First-principles data

We ran GGA-PBEsol on cubic BiNa$_{2}$Cs(110) surface [Fm$\bar{3}$m] (11.5 Å thick layer) and found that its E$_{vac}$ − E$_{CBM}$ is 2.32 eV.
We ran r2SCAN meta-GGA on the (100) surface of CsNa2TaS4 [I-42m] (3.6 Å film) and found that its E$_{vac}$ − E$_{CBM}$ is 2.91 eV.
When orthorhombic BiMoO$_{4}$(010) surface [Pnc2] (5.4 Å thick layer) is calculated with HSE06 hybrid DFT (remark: doubtful: this k-mesh is coarse for a metal), the E$_{vac}$ − E$_{CBM}$ is 4.09 eV.
When the (11-20) surface of MnPbTeO6 [P312] (7.7 Å film) is calculated with HLE16 (remark: not the ground state), the E$_{vac}$ − E$_{CBM}$ is 7.55 eV.
When the (11-20) face of RbNiInCl6 [P312, #149] (6.3 Å film) is calculated with HSE06 hybrid DFT, the E$_{vac}$ − E$_{CBM}$ is 4.03 eV.
When a (010) slab of Al$_{2}$Si$_{2}$O$_{7}$ (~12 Å thick, indexed on the ordered crystal's axes, outermost Al replaced by Sc) is calculated with HSE06 hybrid DFT, the E$_{vac}$ − E$_{CBM}$ is 1.22 eV.
When hexagonal Sc$_{2}$GeTe(11$\bar{2}$0) surface [P6$_{3}$/mmc] (4.0 Å thick layer) is calculated with DFT-LDA, the E$_{vac}$ − E$_{CBM}$ is 4.73 eV.
We ran r2SCAN meta-GGA on the (101) surface of Rb4SSe [P4/mmm] (9.0 Å film) and found that its E$_{vac}$ − E$_{CBM}$ is 0.88 eV.
We ran DFT-LDA on a sheet of SnGeSe3 [P21/c] (2 layers) and found that its E$_{vac}$ − E$_{CBM}$ is 4.38 eV.
When monoclinic Ga$_{2}$Sc$_{5}$N$_{7}$(100) surface [C2/m] (9.8 Å thick layer) is calculated with TASK, the E$_{vac}$ − E$_{CBM}$ is 3.09 eV.
When monoclinic AgLa$_{2}$P$_{2}$O(110) surface [C2/m] (8.0 Å thick layer) is calculated with HISS+SOC, the E$_{vac}$ − E$_{CBM}$ is 2.15 eV.
When a neutral Cl vacancy in a sheet of TeAsCl (36-atom cell) is calculated with r2SCAN meta-GGA (remark: doubtful), the E$_{vac}$ − E$_{CBM}$ is 5.44 eV.
We ran r²SCAN+D3(BJ)-ATM on hexagonal Ag$_{2}$Ba$_{2}$AsSb(11$\bar{2}$0) surface [P$\bar{6}$m2] (7.0 Å thick layer) and found that its E$_{vac}$ − E$_{CBM}$ is 3.45 eV.
When monoclinic Pb$_{6}$S$_{2}$SeTe$_{3}$(010) surface [C2/m] (13.2 Å thick layer) is calculated with r2SCAN meta-GGA, the E$_{vac}$ − E$_{CBM}$ is 3.56 eV.
We ran HISS+SOC on the (110) surface of Pb2SSe [I41/amd] (8.5 Å film) and found that its E$_{vac}$ − E$_{CBM}$ is 3.76 eV.
When the (110) surface of HfV2O6 [C2/m] (6.5 Å film) is calculated with GGA-PBEsol, the E$_{vac}$ − E$_{CBM}$ is 4.69 eV.